Computed values

At the r2SCAN+rVV10 level, a Ru interstitial in BiSbTe$_{3}$ [P2/m] (an ordered alloy) (remark: this charge state isn't settled) shows a Bader charge of the Ru atom in charge state 0 of -0.01 e.